First-principles data

We ran PET-OMat-S (machine-learned potential) on NiPtSi<sub>3</sub> in P3m1, no. 156 and found that its E<sub>f</sub> is -0.27 eV/atom.

When NiAs-type nickel(II) telluride in P6<sub>3</sub>/mmc, no. 194 is calculated with r2SCAN+rVV10, the E<sub>f</sub> is -0.18 eV/atom. As measured, it has a formation enthalpy of -8.52 kcal/mol (NiAs type, 298 K).

When copper nickel tin sulfide in I-42m, no. 121 is calculated with DFT (PBE), the E<sub>f</sub> is -0.32 eV/atom.

We ran SevenNet-l3i5 (machine-learned potential) on In<sub>2</sub>Pt<sub>10</sub>CS in Pmmm, no. 47 and found that its E<sub>f</sub> is 0.01 eV/atom.

When PbInSe<sub>2</sub> in P4/mmm, no. 123 is calculated with MACE-MPA-0 (machine-learned potential), the E<sub>f</sub> is -0.49 eV/atom.

We ran MACE-MPA-0+D3(BJ) (machine-learned potential) on SnGeSi4O12 in C2 and found that its E<sub>f</sub> is -2.55 eV/atom.

When NbTiS<sub>4</sub> in R-3m, no. 166 is calculated with DFT (PBEsol), the E<sub>f</sub> is -0.93 eV/atom.

We ran PBE+D3(BJ) on ordered W<sub>0.5</sub>Mo<sub>0.5</sub>S<sub>1.75</sub>Se<sub>0.25</sub> in P3m1, no. 156 and found that its E<sub>f</sub> is -0.92 eV/atom.